Calculated properties

When P on Ge's site in zinc-blende GeSi (F-43m) is calculated with DD-RSH-CAM (remark: further charges may be stable), the (1+/0) charge transition level above the VBM is 0.98 eV and the (1+/0) charge transition level below the CBM is 0.02 eV.